DFT results

| crystal | space group | system | theory | remark | result |
|---|---|---|---|---|---|
| InMgZr2 | Cmmm | - | revTPSS | - | average DOS within approximately ±0.2 eV of the Fermi level 0.784 states/eV per atom; mean magnitude of the group velocity on the Fermi surface 3.395 10⁵ m/s |
| InNb4GeN2 | P-6m2 | - | HSE06 | - | average DOS within approximately ±0.2 eV of the Fermi level 0.382 states/eV per atom |
| AlAgCu2 | P4mm | - | vdW-DF2 | - | average DOS within approximately ±0.2 eV of the Fermi level 0.269 states/eV per atom; mean magnitude of the group velocity on the Fermi surface 11.40 10⁵ m/s |
| PdRuV6 | Pm-3 | - | BEEF-vdW | - | average DOS within approximately ±0.2 eV of the Fermi level 0.936 states/eV per atom |
| PdNiP | P-62m | - | r2SCAN+rVV10 | - | average DOS within approximately ±0.2 eV of the Fermi level 0.624 states/eV per atom |
| TiLuN2 | R-3m | - | r2SCAN-L | - | average DOS within approximately ±0.2 eV of the Fermi level 0.361 states/eV per atom; mean magnitude of the group velocity on the Fermi surface 5.249 10⁵ m/s |
| WBaF6 | Fm-3m | uniaxial strain ε = -1% along [001] | vdW-DF3-opt1 | doubtful: the average over energy may be far from the value at the Fermi level itself, and can even change the other way | average DOS within approximately ±0.2 eV of the Fermi level 1.928 states/eV per atom |
| Y2Ni2Si | Immm | - | LDA | - | average DOS within approximately ±0.2 eV of the Fermi level 0.727 states/eV per atom |